First-principles data

| formula | space group | case | functional | theoretical bandgap [eV] | experiment |
|---|---|---|---|---|---|
| Zr4C3 | R-3m | - | DFT (PBEsol) | 0.00 | - |
| SnC2N2Se2 | P-1 | at 1 GPa | GW (G₀W₀@r2SCAN) | 3.37 | - |
| HfZrO6 | Pm | - | B3PW91 | 5.71 | - |
| V10Ru | C2/m | - | r2SCAN+D3(BJ)-ATM+SOC | 0.00 | - |
| 4H hexagonal elemental silver | - | +4.5% shear strain between [1-100] and [11-20] | DFT (PBEsol) | 0.00 | unstrained Ag (phase not stated): band gap 0 eV (a metal, no gap) |
| Ti6Al2PN | C2/m | - | r2SCAN meta-GGA | 0.00 | - |
| ScInAl2N4 | C2/m | - | SCAN+rVV10 | 2.37 | - |
| Cd5Hg2STe6 | Cm | -2.4% biaxial strain in the (001) plane | HSE06 hybrid DFT | 0.96 | - |
| Ta2Nb2VC5 | R3m | +1.5% biaxial strain in the (0001) plane | vdW-DF-C09 | 0.00 | - |
| Ti2CoNiSi2 | R3m | - | PBEsol+DMFT | 0.00 | - |
| CuSc2AlO5 | P3m1 | on the lattice of CuGa2AlO5 | r2SCAN+rVV10 | 0.40 | - |
| Ru7Co | Fm-3m | -1.6% biaxial strain in the (001) plane | TASK | 0.00 | - |